A15 Mo3Al (space group Pm-3n), In substituting for Al, 12.5% In
functional: r2SCAN+rVV10
near-Fermi-level density of states (DOS, window half-width ≈ 0.4 eV): 0.430 states/eV per atom

tetragonal BaPtGaSn2 (space group I4mm), Sb-on-Sn substitution, x_Sb = 25%
functional: r2SCAN
near-Fermi-level density of states (DOS, window half-width ≈ 0.4 eV): 0.332 states/eV per atom